Calculated properties

Crystal; Space group; System; Method; Remark; Result
orthorhombic ordered Cs0.5K0.25Rb0.25Mg0.5Cd0.5Sb; Fmm2; -; PBEsol+D3(BJ); -; volume 31.8 Å^3/atom
cubic BaHgNaSb; F-43m; point defect V_Ba[0], 32 atoms per supercell; HSE06; -; calculated largest eigenvalue gap in the neighborhood of the Fermi level 0.295 eV
hexagonal Nb5Si4; P6_3/mcm; point defect Pb_Si (8-fold site), 1-in-16 replacement; SG4; -; near-Fermi-level density of states (DOS, window half-width ≈ 0.4 eV) 0.585 states/eV per atom
tetragonal Al2N8Sn3Zn3; P-4; point defect V_Sn[0] (site 2 of 2), 32-atom host supercell, chemical potentials taken from the elemental phases; HSE06; doubtful: it includes the strain energy of another functional's geometry; ΔEf 7.14 eV
hexagonal AsN2PV4; P-6m2; point defect O_N, 1-in-8 replacement; r2SCAN; -; "a-axis length 3.075 Å; c-axis lattice parameter 11.06 Å; ⟨d⟩ from the doped site to its 6 NNs 2.112 Å; atomic volume change ΔΩ/Ω0 0.491 %"
monoclinic Co5NiPdPt5; Cm; -; EAM (force field); -; volume 12.9 Å^3/atom
cubic CaCu3Ge4O12; Im-3; -; PBEsol; -; net magnetic moment μ 0.15 μB per atom
NiAuIn2; P-3m1; (11-20) surface, 4.2 Å film; HSE06; doubtful: it includes the strain energy of another functional's geometry; surface energy per unit area 0.94 J/m2
trigonal BaO6PdSb(11-20) surface; P312; 10.5 Å thick layer; PBEsol; -; near-Fermi-level density of states (DOS, window half-width ≈ 0.2 eV) 0.890 states/eV per atom
tetragonal ordered Hg0.5Zn0.5Se(110) surface; I-42d; 4.2 Å thick layer; LDA; doubtful: it includes the strain energy of another functional's geometry; surface energy per unit area 0.33 J/m2
orthorhombic BaNiF4 (barium nickel fluoride); Cmc2_1; (010) facet, 14.4 Å thick layer; HSE06; -; calculated band gap 5.37 eV
hexagonal Mg6Sr2Zn3; P-62m; -; r2SCAN; -; formation energy -0.07 eV atom⁻¹
trigonal N6NbTi3Zr2; P3m1; point defect Nb_Zr[0] (site 2 of 2), 48 atoms per supercell; r²SCAN+D3(BJ)-ATM; doubtful: the cells may differ in a second way, such as a distortion that only some of them made, so their differences needn't come from the stated change; near-Fermi-level density of states (DOS, window half-width ≈ 0.4 eV) 0.384 states/eV per atom
trigonal Al3CuPd2(11-20) surface; P-3m1; 8.5 Å thick layer; PBEsol; -; workfunction 4.74 eV
gamma-pentaniobium trisilicide; -; point defect Ga_Si, 1-in-12 replacement; r2SCAN; -; "a-axis length 7.552 Å; c-axis lattice parameter 5.266 Å; atomic volume change ΔΩ/Ω0 0.492 %"
NbW3S2Se6; Imm2; neutral S vacancy, 24-atom cell; r²SCAN+rVV10; doubtful: the average over energy may be far from the value at the Fermi level itself, and can even change the other way; near-Fermi-level density of states (DOS, window half-width ≈ 0.4 eV) 0.191 states/eV per atom
α-cobalt dicyanamide; -; point defect Fe_Co, 1-in-4 replacement; HSE12s; -; "calculated largest eigenvalue gap in the neighborhood of the Fermi level 4.524 eV; calculated HOMO-LUMO energy gap ΔEHL 4.524 eV; total magnetization of the cell 3 μB; maximum atom-resolved spin moment 0.908 μB"
trigonal ordered Cd0.25Zn0.75S0.75Se0.25; P3m1; point defect V_Zn[0] (next to 1 S and 3 Se), 32-atom host supercell, chemical potentials taken from the elemental phases; PBEsol; -; ΔEf 3.36 eV
orthorhombic Si8Ti2VZr; Amm2; -; vdW-DF3-opt1; -; near-Fermi-level density of states (DOS, window half-width ≈ 0.4 eV) 0.407 states/eV per atom
rhombohedral C5MoTi2V2; R3m; point defect Vac_C[0] (site 2 of 5), 40 atoms per supercell; HSE06; doubtful: the cells may differ in a second way, such as a distortion that only some of them made, so their differences needn't come from the stated change; near-Fermi-level density of states (DOS, window half-width ≈ 0.4 eV) 0.288 states/eV per atom
monoclinic CdPbSe4Sn2; P2/m; point defect Br_Se (next to 1 Cd, 2 Pb and 3 Sn), 1-in-16 replacement; HSE06; doubtful: it includes the strain energy of another functional's geometry; substitutional energy 0.13 eV
covellite copper(II) sulfide; -; point defect P_S (4-fold site), with 5.56% phosphorus; HSE12s; -; near-Fermi-level density of states (DOS, window half-width ≈ 0.4 eV) 0.237 states/eV per atom
rhombohedral Ag5Cu3; R3m; -; EAM (force field); -; min. optical phonon freq. at Γ (imag. as negative) 31.78 cm-1
monoclinic Ba3NiO6Zn2; C2; -; HISS; -; calculated band gap 3.86 eV
ScPS4; P-1; sheet, 1 layer; GLLB-SC; -; calculated band gap 3.61 eV
In2Ga2NAs3; Pmm2; -; HSE06; -; near-Fermi-level density of states (DOS, window half-width ≈ 0.4 eV) 0.028 states/eV per atom
hexagonal As3Ga3Y10; P-62m; point defect Ga_Y[0] (8-fold site), 32 atoms per supercell; r²SCAN+D3(BJ); -; near-Fermi-level density of states (DOS, window half-width ≈ 0.4 eV) 0.587 states/eV per atom
Ni2Ge; P63/mmc; Pd substituting for Ge, 1 in 12; LDA; -; near-Fermi-level density of states (DOS, window half-width ≈ 0.4 eV) 0.625 states/eV per atom
hexagonal As3Rh6SiSr; P-6m2; point defect Si_As[0], 33 atoms per supercell; r2SCAN; -; near-Fermi-level density of states (DOS, window half-width ≈ 0.4 eV) 0.419 states/eV per atom
α-magnesium sesquicarbide; -; -; WC; -; "calculated largest eigenvalue gap in the neighborhood of the Fermi level 1.554 eV; calculated HOMO-LUMO energy gap ΔEHL 1.554 eV"
monoclinic ordered Ba0.25Ca0.75RuO3; Pm; -; PBEsol; -; volume 11.6 Å^3/atom
tetragonal Ga2TiZr2(101) surface; P4/mbm; 5.0 Å thick layer; HSE06; doubtful; workfunction 3.89 eV